r2SCAN ΔSCF predicts that an In atom (neighbours O at 2.07, 2.12, 2.17, 2.28, 2.29 and 2.39 Å; nearest metal In at 3.20 Å) in a-In-Ga-O (cation ratio In:Ga = 3:1) (quenched sample no. 8, free of defects) (remark: not checked against measurements; a learned potential made the glass) has an In 3d XPS binding energy shift vs. the mean over In atoms in the defect-free film of -0.20 eV.
r2SCAN ΔSCF gives an In atom (with a share of the trapped electrons; neighbours O at 2.15, 2.25 and 2.48 Å; nearest metal Zn at 2.71 Å; 2.31 Å from the defect) at an O vacancy holding one H (charge -1; as H on metal; the missing O was bonded to 2 In and 2 Zn; nearest metals Zn at 1.8 Å, Zn at 2.0 Å, In at 2.3 Å, In at 2.7 Å and Zn at 3.4 Å) in a-In-Zn-O (cation ratio In:Zn = 1:5) (remark: not checked against measurements; a learned potential made the glass; it may ionize in a larger cell; metals trap two of the electrons, and in HSE06 such forms are almost never as stable as charge +1; without the cell's charged background, about 0.2 eV higher per unit of positive charge) an In 3d XPS binding energy shift vs. the mean over In atoms in the defect-free film of -0.77 eV.